ordered AlSb₀.₇₅As₀.₂₅ [P4̄3m], Ruᵢ, an ordered alloy; r2SCAN+rVV10; Bader charge of the Ru atom (defect charge +2) -0.42 e; Bader charge of the Ru atom (defect charge +1) -0.53 e; Bader charge of the Ru atom (defect charge 0) -0.65 e; Bader charge of the Ru atom (defect charge -1) -1.34 e